Simulation summary

| crystal | symmetry | system | functional | cell volume per atom [A^3/atom] |
|---|---|---|---|---|
| trigonal Ge₂SbGaTe₅ | P3m1 | P = 2 GPa | rev-vdW-DF2 | 27.1 |
| Li2Be2CS | P4mm | - | PBE+D3(BJ) | 9.9 |
| monoclinic MoTa₆ | C2/m | - | EAM (force field) | 17.6 |
| trigonal ordered Mo₀.₅W₀.₅SSe | P3m1 | - | DFT-LDA | 18.2 |